Computed values

We ran DFT (PBE) on a (0001)-oriented surface of hexagonal tantalum disilicide (film thickness 6.6 Å) and found that its workfunction is 4.2 eV. Experiment gives TaSi2 (P6222) a work function of 4.71 eV (298 K).
We ran hybrid DFT (HSE06) on the point defect v_Te[0] (site 2 of 2) in ordered ZnSe0.5Te0.5 (P3m1) (32-atom supercell) and found that its calculated widest gap in the density of states around EF is 1.646 eV and its calculated gap between the highest occupied and lowest unoccupied levels is 1.646 eV. When undoped ZnSe0.5Te0.5 (alloy, F-43m) is measured, the band gap is 2.3 eV.
We ran DFT (PBE) on LaIrSi-type BaPtAs and found that its N(E) within ~0.4 eV of EF is 0.431 states/eV per atom.
When FeCo4 (Immm) is calculated with vdW-DF-cx (remark: doubtful: it includes the strain energy of another functional's geometry), the enthalpy of formation is 0.0 eV/atom.
When a (11-20)-oriented surface of Mg2HgZn2Te5 (R3m) (film thickness 4.5 Å) is calculated with DFT (PBE), the surface energy per unit area is 0.2 J/m2.
We ran DFT (PBE) on a (100)-oriented surface of Co3NiCu2 (C2/m) (film thickness 6.2 Å) and found that its N(E) within ~0.2 eV of EF is 1.289 states/eV per atom, its spin polarization ratio near the Fermi energy is -80.66 % and its largest single-site spin moment (m_max) is 1.823 μ_B.
We ran r²SCAN+rVV10 on a neutral Mo-on-W antisite (next to 2 Se, 4 Te and 2 W) in W3MoSe4Te4 (Pm) (24-atom cell, from the pure elements) and found that its ΔEf is -0.5 eV.
When the point defect v_N[0] (site 2 of 2) in beta-silicon nitride (42-atom supercell) is calculated with DFT (r2SCAN), the total spin magnetic moment of the cell is 1 μ_B and the largest single-site spin moment (m_max) is 0.052 μ_B.
When a (11-20)-oriented surface of MoSiC2 (P6_3mc) (film thickness 6.2 Å) is calculated with DFT (PBEsol), the N(E) within ~0.2 eV of EF is 0.403 states/eV per atom.
When A15 V3Ga (Pm-3n) is calculated with DFT (PBEsol), the largest single-site spin moment (m_max) is 0.134 μ_B.
When a (010)-oriented surface of Sc4AlInN6 (Cmmm) (film thickness 6.7 Å) is calculated with DFT (PBEsol), the EA is 2.9 eV.
We ran DFT (PBEsol) on PbSi3C4 (P3m1) and found that its enthalpy of formation is 0.4 eV/atom.
When SnGe5C6 (P31m) is calculated with PET-OMAD-S+D3(BJ) (machine-learned potential), the bulk modulus K is 175 GPa.
When a (010)-oriented surface of Na2CoSnO4 (C2/m) (film thickness 4.7 Å) is calculated with DFT (PBE), the magnetic moment is 0.5 μB per atom.
We ran SevenNet-0 (machine-learned potential) on ordered Mg0.2Zn0.8O (C2/m) and found that its enthalpy of formation is -1.6 eV/atom.
We ran DFT (LDA) on a (110)-oriented surface of zinc-blende gallium phosphide (F-43m) (film thickness 15.6 Å) and found that its surface energy per unit area is 1.0 J/m2. In the lab, the (110) surface of GaP (F-43m) shows a surface energy of 1.9 J/m² (zinc-blende, (110) face).
We ran DFT (PBE) on a (11-20)-oriented surface of 6R-calcium disilicide (R-3m) (film thickness 7.8 Å) and found that its workfunction is 3.6 eV.
We ran DFT (PBE) on the point defect S_Se[0] (next to 3 Mo) in MoVS2Se2 (P3m1) (24-atom simulation cell, with respect to the elemental phases) (remark: doubtful: it includes the strain energy of another functional's geometry) and found that its ΔEf is -0.4 eV.
We ran DFT (PBEsol) on a (001)-oriented surface of Cu4TiS4 (I-42m) (film thickness 5.2 Å) and found that its surface energy per unit area is 0.5 J/m2.
We ran DFT (LDA) on a freestanding sheet of Pt4Tl2Bi3I3 (Cm) (thickness of 2 layers) (remark: doubtful) and found that its EA is 4.1 eV.
When a (110)-oriented surface of ordered WGe0.5Si1.5 (P4mm) (film thickness 4.6 Å) is calculated with DFT (PBE), the surface energy per unit area is 2.0 J/m2.
When PdNiIn3 (P3m1) is calculated with PET-OMat-S (machine-learned potential), the volume is 19 Å³ per atom.
We ran MACE-MPA-0 (machine-learned potential) on CaMg5W2O12 (P-1) and found that its volume is 11 Å³ per atom.
When Th4O4SeS3 (I4mm) is calculated with r²SCAN+D3(BJ), the effective mass of electrons is 0.50 m_0.
We ran hybrid DFT (HSE06) on a (110)-oriented surface of zinc-blende aluminum antimonide (film thickness 17.6 Å) and found that its calculated E_gap is 1.3 eV. Experiment gives bulk AlSb (sphalerite, F-43m) a band gap of 1.6 eV (298 K).
We ran DFT (PBEsol) on the point defect P_Al[0] in Al2NP (R-3m) (28-atom simulation cell, with respect to the elemental phases) and found that its ΔEf is 0.3 eV.
When NiAs-type PtSn (P6_3/mmc) is calculated with DFT (PBE), the N(E) within ~0.4 eV of EF is 0.344 states/eV per atom.
We ran DFT (PBEsol) on In4SbAs3 (P-43m) and found that its volume is 30 Å³ per atom.
We ran DFT (PBE) on a (010)-oriented surface of CoAl6 (Immm) (film thickness 3.8 Å) and found that its N(E) within ~0.2 eV of EF is 0.491 states/eV per atom.
When ordered GeS0.5Te0.5 (Cm) is calculated with DFT (PBE), the closest atom–atom distance is 2.500 Å.
We ran DFT (PBEsol) on GaAl5AsP5 (Pmm2) (remark: doubtful: it includes the strain energy of another functional's geometry) and found that its energy relative to the composition-weighted average of GaAl5As6 and GaAl5P6 in their Pmm2 forms is 4.956 meV/atom.
When a freestanding sheet of Sb2Se2Te (R-3m) (1L nanosheet) is calculated with PBE+D3, the E_vac − E_VBM is 5.5 eV.